- beta-Ga$_2$O$_3$ [No. 12], C–Fe defect pair (C$_{O}$–Fe$_{Ga}$), charge +3, spin 2, on the Ga site with 6 O at a mean 2.00 Å and the O site with 3 Ga at a mean 1.87 Å, about Cs symmetry, nucleus: Ga with 4 O at 1.79 to 1.92 Å, 2.8 Å from the atom with the most spin, mean of 2 alike: r2SCAN on HSE06 geometries ⁶⁹Ga quadrupolar coupling constant C$_Q$ 34.6 MHz, spin density integrated over the atom's Voronoi cell 0.000 electrons
- wurtzite GaN [P63mc], Ca on Ga's site next to Fe on Ga's site, charge 0, spin 2, about Cs symmetry, nucleus: Ga with 4 N at 1.94 to 1.98 Å, 3.17 Å from the atom with the most spin: r2SCAN on HSE06 geometries ⁶⁹Ga quadrupolar coupling constant C$_Q$ 9.92 MHz, spin density integrated over the atom's Voronoi cell 0.011 electrons